Compound, Symmetry, Case, Theory, Result
NiTi2NbN5, Cm, -, HSE06 hybrid DFT, net moment 0.00 μB/atom
RhAu3Sb2, P21/m, -, r2SCAN+rVV10, volume 20.2 Å³/atom
AlVBO4, Pnma, start: r²SCAN, G0W0@r2SCAN, band gap by G0W0 from r2SCAN 4.68 eV; least direct gap within one spin by G0W0 from r2SCAN 4.80 eV; splitting of the conduction edge between the spins by G0W0 from r2SCAN 0.00 eV; splitting of the valence edge between the spins by G0W0 from r2SCAN 0.00 eV
Ni2Pd2Au, I4/mmm, -, r2SCAN meta-GGA, volume 13.8 Å³/atom
MnAlSi, I4mm, -, r2SCAN meta-GGA, volume 11.9 Å³/atom
Bi2CoMnO6, C2/c, -, r2SCAN+U, shear modulus 64 GPa; Young's modulus 165 GPa
CaFe2Si2, I4/mmm, (001) slab, r2SCAN meta-GGA, work function 2.16 eV
Cu5NbO4, P-1, -, r2SCAN meta-GGA, volume 12.9 Å³/atom
Ge2Si, C2/m, -, r2SCAN meta-GGA, energy of formation 0.01 eV/atom
MoPdAg2, P21/m, -, r2SCAN meta-GGA, density 10.60 g/cm³; energy above competing phases 155 meV/atom; cohesive energy 3.77 eV/atom; states at Fermi level 0.47 per eV per atom
AlSnAsO4, Pmc21, -, r2SCAN+rVV10, density 5.16 g/cm³; energy above competing phases 88 meV/atom; cohesive energy 5.20 eV/atom
FePb2Sb, P4/nmm, -, r2SCAN+rVV10, density 9.31 g/cm³; energy above competing phases 90 meV/atom; cohesive energy 3.42 eV/atom; states at Fermi level 0.51 per eV per atom
Zn2OS, P21, -, r2SCAN+rVV10, energy of formation -1.28 eV/atom
SrSn2Sb2As4, P-3m1, start: HSE06, G0W0@HSE06 with spin-orbit coupling, margin of the class by G0W0 0.45 eV; inversion energy by G0W0 (negative if inverted) -0.66 eV; lasting inversion energy by G0W0 -0.45 eV
NbVF6, P-1, -, r2SCAN+U, lead of parallel spins over the best other order 7 meV per magnetic atom
ZrC2O5, P-1, -, r2SCAN+rVV10, volume 12.6 Å³/atom